First-principles data

hexagonal La<sub>2</sub>O<sub>3</sub> [P-3m1, #164], substitutional chlorine on the oxygen site (4-fold site), 1 out of 18 / GGA-PBE / lattice constant a: 4.017 Å / lattice constant c: 6.203 Å / mean distance from the doped site to its 4 nearest neighbours: 2.765 Å / change in volume per atom: 3.943 %
CdCl<sub>2</sub> [R-3m, #166], two-dimensional (2D) nanosheet, 1-layer / PBE+D3(BJ) (remark: doubtful) / hole mass (harmonic mean over directions): 1.108 m_e
MgCu2 [Fd-3m], neutral Cu vacancy, 24-atom cell, Mg-rich / MACE-MPA-0 (machine-learned potential) / formation energy: 0.8 eV
Pd4S [P-421c], (100) surface, 5.1 Å film / GGA-PBE / density of states within about 0.2 eV of the Fermi level: 1.128 states/eV per atom
ZrTiS6 [Pm] / PBE+D3(BJ) / shear modulus (Hill average): 26.43 GPa / Young's modulus (Hill average): 66.08 GPa / energy of mixing from TiS3 and ZrS3 in the P21/m structure: 16.71 meV/atom / Poisson's ratio (Hill average): 0.250
In<sub>4</sub>Sb<sub>3</sub>As [P-43m, #215], neutral arsenic vacancy, supercell size: 32 atoms / LDA (remark: doubtful) / net spin moment of the cell: 0.000 μB / largest spin moment on one atom: 0.000 μB
ThCr2Si2-type BaRh<sub>2</sub>As<sub>2</sub>, (101) facet, thickness t = 7.7 Å / LDA / surface energy: 1.1 J/m²
Si4GeC3 [P-43m], As substituting for Ge, 1 in 4 / r2SCAN+rVV10 / density of states within about 0.4 eV of the Fermi level: 0.041 states/eV per atom